Computed values

crystal & symmetry & case & method & remark & result \\
\hline
*CHCCH + *O → *CHCC + *OH on Mo(111) & - & - & RPBE//rev-vdW-DF2 & - & E$_{act}$ vs. separately adsorbed reactants 1.22 eV \\
Si adatom on a FeB-type TiSi(110) surface terminated by both Si and Ti atoms & - & ideal cut & RPBE & not checked against measurements; another, rearranged cut of this plane is lower; this ideal face wouldn't be stable in equilibrium & E$_{f}$^eff at 300 °C (relative to stoichiometric bulk) -0.03 eV \\
the reactant complex of the gas-phase reaction Mo(CO)5 + Si(NH2)4 → MoH(NHSi(NH2)3)(CO)5 & - & singlet; second reactant: a molecular model of an amino group; surface modeled: silicon nitride & ωB97M-V//ωB97X-D3(BJ) & not checked against measurements & H − H(separated reactants) at 298 K -122.2 kJ/mol \\
hexagonal CdSe (cadmium selenide) & P6$_{3}$mc, hexagonal & I1-type BSF on (0001) & LDA on r²SCAN geometries & not checked against measurements & fault energy per unit area -3.1 mJ/m² \\